First-principles data

Pt1 S2 Se2 Sn1 in P2/m | PBE+D3(BJ) | volume: 22 A^3/atom
K1 O6 Sc1 Zr2 in I-42m | SevenNet-0 (machine-learned potential) | volume: 13 A^3/atom
KNaSbNbO6 in Pmmm | PBE | volume: 13 A^3/atom
Hf1 O4 Sn1 in P4/mmm | CHGNet 0.3.0 (machine-learned potential) | volume: 11 A^3/atom